Calculated properties

r2SCAN on HSE06 geometries predicts that a pair made of substitutional carbon on the oxygen site and substitutional tin on the silicon site in quartz (silica) [No. 154] (charge -1, spin 1/2, about C1 symmetry, nucleus: Si with 3 O at 1.62 to 1.65 Å and 1 C at 1.78 Å, 1.78 Å from the atom with the most spin) has a ∫(ρ↑ − ρ↓) dV over the atom's Voronoi cell of 0.035 electrons.